{"compound": "zinc telluride (ZnTe)", "system": "substitutional N on the Te site, q = -1", "method": "HSE", "isotropic on-site force constant of N [eV/Å²]": 13.0}